Calculated properties

KBaNbMoO₆ in P4̄3m, double counting: following, bands: r2scan, kelvin: 600 / r²SCAN+DMFT at 600 K / magnetic ions' share of the states at the poorer edge of the gap by DMFT, taken as 0 if there is no gap or a wide band sets it 0.00 %
TiTa3S6 in P6322, double counting: fixed, bands: pbesol, kelvin: 600 / PBEsol+DMFT at 600 K with a fixed double counting / magnetic ions' share of the states at the poorer edge of the gap by DMFT, taken as 0 if there is no gap or a wide band sets it 0.00 %
V7Mn8Si in R-3m / PBEsol+DMFT at 600 K with a fixed double counting / magnetic ions' share of the states at the poorer edge of the gap by DMFT, taken as 0 if there is no gap or a wide band sets it 0.00 % / mean lasting moment of the Mn atoms by DMFT 0.30 μB
MgNbO3 in R3c, double counting: following, bands: pbesol, kelvin: 600 / PBEsol+DMFT at 600 K with no U on the anions / magnetic ions' share of the states at the poorer edge of the gap by DMFT, taken as 0 if there is no gap or a wide band sets it 0.00 %